Simulation summary

## GaSb
GGA-PBEsol results
vt (polycrystal): 2.354 km s⁻¹
elastic-constant Debye temperature TD: 254.6 K
expt.: transverse speed of sound = 2.52 km/s, Debye temperature = 266 K (zincblende, 300 K)

## Mn2Ru4SiGe in P4/mmm
GGA-PBEsol results
vt (polycrystal): 3.595 km s⁻¹
elastic-constant Debye temperature TD: 511.0 K

## tetragonal Al₆Ni₂Co₃Rh in I4/mmm
GGA-PBEsol results
vt (polycrystal): 3.425 km s⁻¹
elastic-constant Debye temperature TD: 501.8 K

## tetragonal RhCa₂ in I4/mmm
GGA-PBEsol results
vt (polycrystal): 2.063 km s⁻¹
elastic-constant Debye temperature TD: 231.3 K

## Cd3Zn2Se4Te in Imm2
GGA-PBEsol results
vt (polycrystal): 1.827 km s⁻¹
elastic-constant Debye temperature TD: 204.5 K

## ZrTiCo2 in P42/mmc
PET-OMat-S (machine-learned potential) results
vt (polycrystal): 2.512 km s⁻¹
elastic-constant Debye temperature TD: 342.4 K

## cubic ordered ScAs₀.₅Sb₀.₅ in Fd3̄m
SevenNet-l3i5 (machine-learned potential) results
vt (polycrystal): 2.347 km s⁻¹
elastic-constant Debye temperature TD: 275.4 K

## Cd2Al in Immm
r²SCAN results
vt (polycrystal): 1.239 km s⁻¹
elastic-constant Debye temperature TD: 153.5 K

## triclinic GaAg₂ScS₄ in P1
PET-MAD-S 1.6 (machine-learned potential) results
vt (polycrystal): 1.702 km s⁻¹
elastic-constant Debye temperature TD: 202.2 K

## BiInF6 in P-3
SevenNet-l3i5 (machine-learned potential) results
remark: doubtful: it relaxed to a cell whose proportions differ from the given one's by over 8%
vt (polycrystal): 1.724 km s⁻¹
elastic-constant Debye temperature TD: 210.2 K

## monoclinic ordered In₀.₅Ga₀.₅BAs₂ in Cm
GGA-PBEsol results
vt (polycrystal): 3.187 km s⁻¹
elastic-constant Debye temperature TD: 395.8 K

## hexagonal SnPdGd in P6̄2m, fixed GdPdAl cell
GGA-PBEsol results
vt (polycrystal): 2.417 km s⁻¹
elastic-constant Debye temperature TD: 298.4 K

## tetragonal Ga₄P₃Bi in I4̄2m
GGA-PBEsol results
vt (polycrystal): 2.821 km s⁻¹
elastic-constant Debye temperature TD: 330.4 K

## B19 Mg₀.₅Cd₀.₅
r²SCAN results
vt (polycrystal): 2.125 km s⁻¹
elastic-constant Debye temperature TD: 256.6 K

## orthorhombic Li₂MgSiS₄ in Ama2
PET-OMat-S (machine-learned potential) results
vt (polycrystal): 2.326 km s⁻¹
elastic-constant Debye temperature TD: 281.3 K

## monoclinic Al₂Se₃S₂ in Cm
r²SCAN results
vt (polycrystal): 2.613 km s⁻¹
elastic-constant Debye temperature TD: 296.1 K